First-principles data

crystal & system & method & remark & result \\
\hline
the aqueous equilibrium [SnF3]⁻ + F⁻ ⇌ [SnF4]²⁻ & - & ωB97M-V/C-PCM//B3LYP-D4 with no outer waters & the same calculation in ωB97M-V/SMD missed its lab check & log stability constant (log₁₀ K) at 25 °C 1.5 \\
aqueous binding of C2O4²⁻ to [Cu(H2O)6]²⁺ yielding [Cu(C2O4)(H2O)4] + 2 H2O & ligand, in any protonation state: oxalate & r²SCAN-D4/SMD//B3LYP-D4 with no outer waters & the same calculation in ωB97M-V/SMD missed its lab check; the method's mean absolute error on like measurements is 8.8 log units & log stability constant (log₁₀ K) at 25 °C 20.6 \\
the aqueous equilibrium [Fe(H2O)6]³⁺ + CN⁻ ⇌ [Fe(CN)(H2O)5]²⁺ + H2O & ligand, in any protonation state: cyanide & ωB97M-V/SMD//B3LYP-D4 with no outer waters & this method missed its lab check; the method's mean absolute error on like measurements is 8.1 log units & log stability constant (log₁₀ K) at 25 °C 12.5; standard reaction Gibbs energy at 25 °C -71.4 kJ/mol \\
the aqueous equilibrium [Pb(HO2)(H2O)5]⁺ + HO2⁻ ⇌ [Pb(HO2)(H2O2)(OH)(H2O)] + 3 H2O & ligand, in any protonation state: peroxide & PBE0-D3(BJ)/SMD//B3LYP-D4 with 12 explicit outer waters & the same calculation in ωB97M-V/SMD missed its lab check; the method's mean absolute error on like measurements is 2.2 log units & log stability constant (log₁₀ K) at 25 °C 3.2 \\
complexation equilibrium [Co(H2O)6]²⁺ + H3SiO4⁻ ⇌ [Co(H3SiO4)(H2O)5]⁺ + H2O in water & ligand, in any protonation state: silicate & ωB97M-V/C-PCM//B3LYP-D4 with no outer waters & the same calculation in ωB97M-V/SMD missed its lab check & log stability constant (log₁₀ K) at 25 °C 15.5 \\
stepwise complex formation equilibrium [IrCl3(H2O)3] + Cl⁻ ⇌ [IrCl4(H2O)2]⁻ + H2O in aqueous medium & - & r²SCAN-D4/SMD//B3LYP-D4 with no outer waters & the same calculation in ωB97M-V/SMD missed its lab check; the method's mean absolute error on like measurements is 8.8 log units & log stability constant (log₁₀ K) at 25 °C 8.9 \\
the aqueous equilibrium [Ni(NH3)4(H2O)2]²⁺ + NH3 ⇌ [Ni(NH3)5(H2O)]²⁺ + H2O & - & ωB97M-V/SMD//B3LYP-D4 with no outer waters & this method missed its lab check; the method's mean absolute error on like measurements is 8.1 log units & log stability constant (log₁₀ K) at 25 °C 3.3; standard reaction Gibbs energy at 25 °C -18.8 kJ/mol \\
reaction [Co(NH3)2(H2O)4]²⁺ + NH3 ⇌ [Co(NH3)3(H2O)3]²⁺ + H2O in aqueous solution & - & ωB97M-V/SMD//B3LYP-D4 with no outer waters & this method missed its lab check; the method's mean absolute error on like measurements is 8.1 log units & log stability constant (log₁₀ K) at 25 °C 3.6; standard reaction Gibbs energy at 25 °C -20.8 kJ/mol \\
the aqueous equilibrium [Zn(H2O)6]²⁺ + NO3⁻ ⇌ [Zn(NO3)(H2O)5]⁺ + H2O & ligand, in any protonation state: nitrate & r²SCAN-D4/SMD//B3LYP-D4 with 12 explicit outer waters & the same calculation in ωB97M-V/SMD missed its lab check; the method's mean absolute error on like measurements is 1.9 log units & log stability constant (log₁₀ K) at 25 °C 0.8 \\
the aqueous equilibrium [Al(H2O)6]³⁺ + C6H6NO6³⁻ ⇌ [Al(C6H6NO6)(H2O)2] + 4 H2O & ligand, in any protonation state: nitrilotriacetate & r²SCAN-D4/SMD//B3LYP-D4 with 12 explicit outer waters & the same calculation in ωB97M-V/SMD missed its lab check; the method's mean absolute error on like measurements is 1.9 log units & log stability constant (log₁₀ K) at 25 °C 23.5 \\
the aqueous equilibrium [Cd(H2O)7]²⁺ + C2H6O7P2²⁻ ⇌ [Cd(C2H6O7P2)(H2O)4] + 3 H2O & ligand, in any protonation state: 1-hydroxyethane-1,1-diphosphonate & PBE0-D3(BJ)/SMD//B3LYP-D4 with 12 explicit outer waters & the same calculation in ωB97M-V/SMD missed its lab check; the method's mean absolute error on like measurements is 2.2 log units & log stability constant (log₁₀ K) at 25 °C 11.6 \\
reaction [Ni(H2O)6]²⁺ + C2H4N4 ⇌ [Ni(C2H4N4)(H2O)5]²⁺ + H2O in aqueous solution & ligand, in any protonation state: 3-amino-1,2,4-triazole & ωB97M-V/C-PCM//B3LYP-D4 with no outer waters & the same calculation in ωB97M-V/SMD missed its lab check & log stability constant (log₁₀ K) at 25 °C 5.0 \\